Simulation summary

1. VInF₃ (010) (C2/m, no. 12), 8.0 Å thick layer: vdW-DF (remark: doubtful: it includes the strain energy of another functional's geometry) surface energy σ 0.47 J/m2
2. AlB₂PAs₂ (Imm2, no. 44): PET-OMat-S+D3(BJ) (machine-learned potential) (remark: without LO-TO splitting) ω_max(Γ) 719 cm-1
3. Ga₄NP₃ (R3m, no. 160), Sb replacing P (Sb_{P}) (site 2 of 3), 1 in every 12 substituted: DFT-LDA (remark: doubtful: it includes the strain energy of another functional's geometry) substitution energy E_sub 1.46 eV
4. Ba₃In₂As₄ (010) (C2/m, no. 12), 8.8 Å thick layer: HSE surface energy σ 0.58 J/m2
5. Pt₈Ga (110) (I4/mmm, no. 139), 11.7 Å thick layer: r²SCAN average nearest-neighbor distance 2.695 Å, extent of the slab's atomic coordinates along the surface normal 9.625 Å, shortest interatomic distance d_min 2.644 Å
6. Hf₂PdNiSi₄ (Pm, no. 6), neutral Pd-on-Si antisite defect (Pd_{Si}) (site 3 of 4), 32 atoms per supercell: r2SCAN+rVV10 mean density of states in a window of roughly ±0.4 eV centred on EF 0.446 states/eV per atom
7. Y₄SiPSe₂ (P2/m, no. 10): GGA-PBEsol volume per atom 23.2 Å^3/atom
8. TiTa₃W₂N₆ (P3m1, no. 156), neutral vacant W site (Va_{W}) (site 1 of 2), 48-atom supercell, referenced to the pure elements: PET-OMat-S (machine-learned potential) formation energy E_f -1.24 eV
9. Sn7Ge2Si7 (P2), Ga substituting for Sn (site 4 of 5), 1 in 14: GGA-PBEsol substitution energy E_sub 0.01 eV
10. SrIn₂I₄ (100) (C2/m, no. 12), 18.2 Å thick layer: PBEsol+D3(BJ) (remark: doubtful: it includes the strain energy of another functional's geometry) surface energy σ 0.15 J/m2
11. Ti₂GeN (11-20) (R-3m, no. 166), 6.0 Å thick layer: r²SCAN average nearest-neighbor distance 2.179 Å, extent of the slab's atomic coordinates along the surface normal 4.665 Å, shortest interatomic distance d_min 1.988 Å
12. germanium telluride, Se replacing Te (Se_{Te}) in a sheet, Se doping level: 11.1%: HISS+SOC (remark: doubtful) ionization potential 5.80 eV
13. Hf₃ZnGa₃ (001) (C2/m, no. 12), 12.3 Å thick layer: WC (remark: doubtful: it includes the strain energy of another functional's geometry) surface energy σ 2.16 J/m2
14. ZrWN₂ (P-6m2, no. 187), neutral N interstitial (Nᵢ), 32-atom supercell, referenced to the pure elements: HSE (remark: doubtful: it includes the strain energy of another functional's geometry) formation energy E_f -1.40 eV
15. KSbSSe (Cm, no. 8): GGA-PBEsol mean separation ⟨d⟩ between antimony and its 6 closest neighbors 2.835 Å
16. Nb₇Fe₆ μ phase (10-11), 4.2 Å thick layer: r²SCAN magnetic moment 1.13 μB/atom
17. MoCoGe₄ (010) (Pmc2₁, no. 26), 16.1 Å thick layer: HISS calculated band gap 0.00 eV
18. ZrRhAl2 (P4/mmm), Sn substituting for Al, 1 in 16: DFT-LDA (remark: doubtful: it includes the strain energy of another functional's geometry) substitution energy E_sub 0.73 eV
19. orthorhombic CuGeO3 (Pmma): DFT-LDA (remark: not the ground state) largest local spin magnetic moment μ_spin 0.000 Bohr magnetons
20. In₂GaAsSb₂ (100) (I-4m2, no. 119), 8.8 Å thick layer: HISS+SOC electron affinity 3.76 eV
21. Ba₂Au₅Ag₅ (Pmmm, no. 47), Ca replacing Ba (Ca_{Ba}) (next to 12 Ag and 6 Au), 1 in every 4 substituted: HSE (remark: doubtful: it includes the strain energy of another functional's geometry) substitution energy E_sub 0.02 eV
22. Tl₄InI₅ (010) (Immm, no. 71), 10.3 Å thick layer: HSE calculated minimum direct band gap 2.837 eV
23. Ru₃Co₄Ge₂Si₂ (P3m1, no. 156), neutral Si-on-Ru antisite defect (Si_{Ru}) (7-fold site), 33 atoms per supercell: GGA-PBEsol mean radial shift ⟨Δr⟩ of the defect's first neighbours (negative if inward) -0.050 Å, maximum host-atom displacement 0.267 Å
24. PdAu₄Sn (P-1, no. 2): r²SCAN mean density of states in a window of roughly ±0.4 eV centred on EF 0.321 states/eV per atom
25. Ga₇AlP₇As (Cm, no. 8), neutral vacant P site (Va_{P}) (site 5 of 7), 32 atoms per supercell: GGA-PBEsol (remark: doubtful) total spin magnetic moment of the cell 0.106 Bohr magnetons, largest local spin magnetic moment μ_spin 0.016 Bohr magnetons
26. LaNiPt₃Ga₆ (P-6m2, no. 187): SevenNet-0 (machine-learned potential) Debye temperature from elastic constants 185.4 K
27. RbMnVBr6 (P312), (11-20) surface, 13.3 Å film: vdW-DF-cx magnetic moment 0.78 μB/atom
28. Mg2Hg6SeSTe6 (Pm): MACE-MPA-0 (machine-learned potential) speed of sound (shear waves, polycrystal) 1.484 km/s, Debye temperature from elastic constants 152.6 K
29. Sc₄Ag₂CuAl (R-3m, no. 166): r²SCAN mean density of states in a window of roughly ±0.4 eV centred on EF 0.753 states/eV per atom
30. CsY2TlSe4 (P-6m2): HSEsol calculated band gap 2.25 eV
31. In₂Ga₄Te₃Se₃ (Cm, no. 8), two-dimensional (2D) nanosheet, thickness of 2 layers: r2SCAN+D3(BJ) calculated minimum direct band gap 1.609 eV
32. HfTa₄Ir₅ (110) (P4/mmm, no. 123), 4.1 Å thick layer: GGA-PBEsol mean density of states in a window of roughly ±0.2 eV centred on EF 0.957 states/eV per atom